DFT results

HKMG stack (WC gate, 1.4 nm HfO<sub>2</sub> HK, 0.4 nm SiO<sub>2</sub> IL, O plane containing 3 N)
functional: PBEsol interface lineup with HSE06 oxide band edges
gate effective work function: 4.33 eV

TiN/2.75 nm HfO<sub>2</sub>/0.4 nm SiO<sub>2</sub> gate stack (cap plane: 1 Sc, O-plane vacancies: 3, contact-plane vacancies: 4)
functional: PBEsol interface line-up with HSE06 oxide band edges
gate effective work function: 4.25 eV